Calculated properties

Q: What does HSE give for a silicon interstitial defect in AlGa₇As₈ [F4̄3m] (chemically ordered alloy) (remark: the guest may have taken a host atom's site)?
A: The dNN(Si–As) at q = +4 is 2.37 Å.